| Formula | Symmetry | Method | Remark | Bulk modulus K [GPa] | experimental value |
|---|---|---|---|---|---|
| V4TiO8 | C2/m | MACE-MPA-0 (machine-learned potential) | not the ground state | 113 | - |
| tetragonal Zn2ScSn intermetallic | P4/mmm, no. 123 | PBEsol | - | 84 | - |
| V3CN2 | Immm | PET-OMat-S (machine-learned potential) | - | 294 | - |
| CaAg2Te2 | P-3m1 | LDA | - | 57 | - |
| TiCo3Al2 | P4/mmm | r2SCAN | doubtful | 178 | - |
| CsK2Co3Se6 | C2/m | PBEsol | - | 59 | - |
| tetragonal strontium gallium oxide (Sr3Ga2O6) | I4/mmm, no. 139 | PET-MAD-S 1.6+D3(BJ) (machine-learned potential) | - | 125 | - |
| tetragonal titanium zirconium vanadium germanide (Ti2ZrVGe2) | P-4m2, no. 115 | PET-OMat-S (machine-learned potential) | - | 122 | - |
| HfNiGa | I4mm | PBEsol | - | 150 | - |
| orthorhombic Ir5Pt intermetallic | Cmmm, no. 65 | PET-MAD-S 1.6 (machine-learned potential) | - | 277 | - |
| tetragonal Zr2MnFeRu4 intermetallic | I4/mmm, no. 139 | PET-OMat-S (machine-learned potential) | - | 192 | - |
| trigonal hafnium tantalum nitride (HfTaN2) | P-3m1, no. 164 | PBEsol | - | 305 | - |
| monoclinic Cd2HgSe2S | Cm, no. 8 | PET-OMAD-S (machine-learned potential) | - | 53 | - |
| trigonal cesium mercury bismuth fluoride (CsHgBiF6) | P312, no. 149 | HSE06 | - | 20 | - |
| tetragonal Ti3CN2 | I4/mmm, no. 139 | PET-OMAD-S (machine-learned potential) | - | 268 | - |
| α-cristobalite silica | - | PBEsol | - | 14 | bulk modulus = 16.4 GPa (α-cristobalite, 298 K, adiabatic, Voigt-Reuss-Hill average) |